With GGA-PBEsol, we obtain for Ba1 Na2 Se4 Si1 [I-42m] a harmonic mean of the directional hole effective masses of 0.968 m0, a stiffness matrix element C11 of 58.74 GPa, a stiffness matrix element C12 of 17.72 GPa, a stiffness matrix element C13 of 17.79 GPa and a stiffness matrix element C33 of 46.09 GPa.
With r2SCAN+rVV10, we obtain for Mn1 S4 Si1 Tl2 [I-42m] (remark: doubtful) a harmonic mean of the directional hole effective masses of 2.260 m0.
With r²SCAN, we obtain for Cd4Te3Se [P-43m] (-0.8% biaxial strain in the (001) plane) a harmonic mean of the directional hole effective masses of 0.212 m0, an elastic strain energy of 0.657 meV atom⁻¹ and a mean in-plane normal stress in the tension-positive convention of -0.333 GPa.
Calculations on Ag2 Ba2 Se1 Te2 [C2/m] with r²SCAN yield a harmonic mean of the directional hole effective masses of 0.415 m0.
Calculations on Cd1 Cl12 Cs4 Sc2 [R-3m] ([11-20]–[1-100] shear strain: +2.25%) with r²SCAN (remark: doubtful) yield a harmonic mean of the directional hole effective masses of 1.836 m0.
With r²SCAN, we obtain for ordered Cu2Zn0.5Cd0.5SiS2Se2 [P1] a harmonic mean of the directional hole effective masses of 0.480 m0.
Calculations on Mg2BeCd3Se6 [P3m1] with GGA-PBEsol yield a harmonic mean of the directional hole effective masses of 0.315 m0, a G_VRH of 15.33 GPa, a polycrystalline Young's modulus (Hill) of 41.93 GPa, a stiffness matrix element C11 of 72.42 GPa and a stiffness matrix element C12 of 41.17 GPa.
With LAK, we obtain for Pb4MgSe4Te [R3m] a harmonic mean of the directional hole effective masses of 0.173 m0.
Calculations on In1 O1 Se2 Y1 [P4/nmm] with TM (remark: doubtful) yield a harmonic mean of the directional hole effective masses of 0.537 m0.
With SCAN+rVV10, we obtain for rhombohedral perovskite KNbO3 ((11-20) biaxial strain, ε = -4.5%) (remark: doubtful) a harmonic mean of the directional hole effective masses of 1.421 m0.
With HSE06, we obtain for beta-TaNO [P21/c] (under 10 GPa) (remark: doubtful) a harmonic mean of the directional hole effective masses of 1.242 m0.
Calculations on As1 Ca1 Mg1 P1 Sr1 [Cmc21] ((100) biaxial strain, ε = +1.2%) with r²SCAN (remark: doubtful: two programs disagree under PBEsol) yield a harmonic mean of the directional hole effective masses of 0.822 m0.